[r2SCAN] TlCd(NO2)3 [#146] (remark: signs depend on the cell's orientation): clamped-ion electro-optic coefficient r33 = 3.05 pm/V, clamped-ion electro-optic coefficient r11 = 0.54 pm/V, clamped-ion electro-optic coefficient r13 = 1.01 pm/V, clamped-ion electro-optic coefficient r51 = 1.00 pm/V, clamped-ion electro-optic coefficient r41 = 0.00 pm/V, clamped-ion electro-optic coefficient r22 = -0.06 pm/V
[HSE06] Ba2LaBiO6 [C2/m]: ε_inf = 4.15, RI = 2.04, birefringence = 0.021, reflectivity below the band gap = 0.117, electronic polarizability volume = 20.8 Å³ per formula unit